{"compound": "Ru/GaP(100) stack", "method": "r²SCAN", "interface energy [J/m²]": 1.17}
{"compound": "crystalline Cr3Ir gate electrode on a-HfO2", "method": "r²SCAN", "remark": "a learned potential made the glass", "work function of the parted electrode [eV]": 4.760, "unrelaxed work of separation [J/m²]": 2.616}
{"compound": "cubic TbAs(100)/rhombohedral Sr3V2O8(0001) interface", "method": "r2SCAN+rVV10", "remark": "this method failed a lab check: work of separation", "work of separation [J/m²]": 0.66}
{"compound": "cubic TaC(100)/cubic LaMg2(100) interface", "method": "r2SCAN+rVV10", "work of separation [J/m²]": 2.03, "shortest distance across [Å]": 2.21, "contact potential [eV]": 0.11}